Simulation summary

rev-vdW-DF2 predicts that cyclo[CCCH2CH2CH(O)CCH2CH] adsorbed on Ir(100) has a net Bader charge on the adsorbate of -0.93 e, a work function change on adsorption (one adsorbate per 1.19 nm²) of -1.09 eV and a highest harmonic wavenumber of the adsorbate of 3039 cm-1. rev-vdW-DF2 gives NH2 on Ru(0001) with 9.8 preadsorbed CO per nm² (simulation cell of 1.02 nm² in the surface plane) a net Bader charge on the adsorbate of -0.22 e, a work function change on adsorption of -0.25 eV and a highest harmonic wavenumber of the adsorbate of 3369 cm-1. rev-vdW-DF2 predicts that CH3OH adsorbed on the (211) face of rhodium after preadsorption of 1.7 C5H4CH3 groups per nm² (simulation cell of 1.78 nm² in the surface plane) (remark: the layer has a lower arrangement that the search missed) has a net Bader charge on the adsorbate of -0.01 e, a work function change on adsorption of -0.14 eV and a highest harmonic wavenumber of the adsorbate of 3195 cm-1.